First-principles data

compound, case, theory, remark, total silver spin population [electrons], total oxygen spin population [electrons], total zinc spin population [electrons]
wurtzite zinc monoxide, "(Vac_O–Ag_Zn) defect complex, q = 0, S = 1/2, approximate Cs symmetry", r²SCAN on HSE06 geometries, this charge is never the stable one, 0.17, 0.43, 0.40